DFT results

According to r2SCAN shifted to the HSE06 gap, CuAs2 (P21/c) has a refractive index in the long-wavelength limit of 4.16, an electronic dielectric constant of 17.3, a 589 nm refractive index of 5.12, a birefringence Δn at long wavelengths of 0.443, a birefringence at 589 nm of 0.862 and a direct absorption onset at α = 1 μm⁻¹ of 1.23 eV.
At the r2SCAN level, CsGdCdO3 (Cmcm) shows a first-neighbor distance r(Cd–O) of 2.09 Å, a first-neighbor distance r(Gd–O) of 2.36 Å and a first-neighbor distance r(Cs–O) of 2.95 Å.
According to r2SCAN, Sr2ZnAl3 (Pmm2) has a DOS at the Fermi level of 0.46 per eV per atom.
At the r2SCAN level, Pt4Cu4Au5 (I4/m) shows a 5d orbital population per Pt atom (occupied states) of 9.2, an occupied Pt 5d band center relative to the Fermi level of -2.82 eV, a 3d orbital population per Cu atom (occupied states) of 9.8, an occupied Cu 3d band center relative to the Fermi level of -2.22 eV, a 5d orbital population per Au atom (occupied states) of 9.7 and an occupied Au 5d band center relative to the Fermi level of -4.53 eV.
According to r2SCAN+rVV10, YBr4 (C2/m) has an electron effective mass at 10° from [10−1] of 0.73 m0 and an electron effective mass at 4° from [101] of 3.9 m0.
According to r2SCAN, CaAcSnN3 (Pmmn) has a me* of 0.26 m0.
At the r2SCAN+U level, elpasolite Cs2KCeF6 shows a bulk modulus of 32 GPa.
According to r2SCAN+rVV10, ordered RbI0.2Br0.8 (Immm) has a first-neighbor distance r(Rb–Br) of 3.41 Å and a first-neighbor distance r(Rb–I) of 3.48 Å.
According to r2SCAN+U, InTi2(PO4)3 (R-3c) has a density of states effective mass for electrons of 16 m0, a Nc at 300 K of 1.6e+21 cm^-3, a spacing of the two lowest CBs of 0.00 eV, a mh of 5.0 m0, a density-of-states mass md* for holes of 7.8 m0 and a hole effective density of states (Nv) at 300 K of 5.5e+20 cm^-3.
According to r2SCAN, Sc2O2S (P-3m1) has an average Bader charge of Sc of 2.03 e, an average Bader charge of O of -1.36 e and an average Bader charge of S of -1.34 e.
According to r2SCAN, FeNi2Ga3 (P4/mmm) has a largest on-site spin moment (sphere-integrated) of 2.58 μ_B.
At the r2SCAN+rVV10 level, C16H20FeN14S2 (P-1) shows a density of states effective mass for electrons of 15 m0, a Nc at 300 K of 1.5e+21 cm^-3, a spacing of the two lowest CBs of 0.05 eV, a density-of-states mass md* for holes of 25 m0, a hole effective density of states (Nv) at 300 K of 3.1e+21 cm^-3 and an energy offset between the first and second valence bands of 0.00 eV.
According to r2SCAN+rVV10, Rb6InBi3 (P21/m) has an E_form of -0.51 eV atom⁻¹.
According to r2SCAN, Fe6Zn2Ga (C2/m) has a mean Bader atomic volume of iron of 12.2 Å^3, a mean Bader atomic volume of zinc of 12.4 Å^3 and a mean Bader atomic volume of gallium of 13.5 Å^3.
At the r2SCAN+rVV10 level, Rb4Tb3BiS8 (R-3m) (remark: 4f levels left out) shows a calculated Eg (with SOC) of 2.48 eV.
According to r2SCAN+rVV10, BaScBi (I4/mmm) has an unscreened Drude plasma frequency ħω_p of 1.66 eV, an unscreened plasma energy (minimum over polarisation directions) of 0.70 eV, an energy of the lowest-lying plasmon of 10.66 eV, a solar absorptance of an opaque sample of 64 %, a VLT (10 nm film) of 37 % and a hyperbolic window width of 0.00 eV.
At the r2SCAN+rVV10 level, RaBi2O4 (C2/m) shows a mean Bader atomic volume of radium of 26.4 Å^3, a mean Bader atomic volume of bismuth of 24.0 Å^3 and a mean Bader atomic volume of oxygen of 15.6 Å^3.
According to r2SCAN+rVV10, Rb4LaCe3Se8 (R-3m) has a me* of 18.00 m0.
At the r2SCAN+rVV10 level, Eu3CdO (Pm-3m) shows a first-neighbor distance r(Eu–O) of 2.50 Å and a first-neighbor distance r(Eu–Cd) of 3.54 Å.
At the r2SCAN level, NbNiRhIr (Pmmm) shows a Drude plasma frequency of 4.29 eV, a Fermi velocity vF (rms) of 5.14 ×10⁵ m/s, an electrical resistivity times electron MFP of 15.0 ×10⁻¹⁶ Ω m², a lowest free-carrier plasma energy of 3.85 eV, a plasma frequency along the direction where it is highest of 4.63 eV and a resistivity × MFP along the best axis of 13.3 ×10⁻¹⁶ Ω m².
According to HSE06, LiHSO4 (P21/c) has a calculated Eg^dir of 8.25 eV and a calculated Eg (with SOC) of 8.25 eV.
According to r2SCAN, Ti6Sb2S (P-62m) has a total ms (with SOC) of 1.09 μB per formula unit.
According to r2SCAN, alpha-CoC4N6 has an E_form of 0.33 eV atom⁻¹.
According to r2SCAN, Ba4LaPu3O12 (Im-3m) has a volume per atom of 17.4 Å^3/atom.
According to r2SCAN shifted to the HSE06 gap, Yb3AuO6 (P-1) has a refractive index in the long-wavelength limit of 2.09, an electronic dielectric constant of 4.35, a 589 nm refractive index of 2.14, a birefringence Δn at long wavelengths of 0.245, a birefringence at 589 nm of 0.274 and an Abbe number of 27.
At the r2SCAN level, Sc4BiAsTe2 (P2/m) shows a mean imaginary dielectric constant ε₂ due to interband transitions at wavelengths of 800 to 2500 nm of 8.8.
According to r2SCAN, NaPd4As3 (Imm2) has an imaginary part of the dielectric constant due to interband transitions at 3 eV of 8.9 and an imaginary part of the dielectric constant due to interband transitions at 5 eV of 6.5.
At the r2SCAN+rVV10 level, TlCeSe2 (R-3m) shows an in-plane (ab) electron effective mass of 8.1 m0 and an electron m* (∥ c) of 23 m0.
At the r2SCAN level, SrPd3Si (Imma) shows a Drude plasma frequency of 3.86 eV, a Fermi velocity vF (rms) of 5.42 ×10⁵ m/s, an electrical resistivity times electron MFP of 19.0 ×10⁻¹⁶ Ω m², a lowest free-carrier plasma energy of 3.42 eV, a plasma frequency along the direction where it is highest of 4.07 eV and a resistivity × MFP along the best axis of 16.6 ×10⁻¹⁶ Ω m².
According to r2SCAN, Ca2In (P63/mmc) has a bulk resistivity times mean free path along the axis where the product is largest of 27.4 ×10⁻¹⁶ Ω m².
At the r2SCAN + SOC level, PbZrO3 (Pnma) shows a valence-band spin splitting Δv of 0.00 meV, a valence-band spin-splitting constant of 0.00 eV Å, a spin splitting ΔCB of 0.00 meV and a conduction-band spin-splitting coefficient α of 0.00 eV Å.
According to r2SCAN, PtZnIn (P-62m) has an E_form of -0.48 eV atom⁻¹.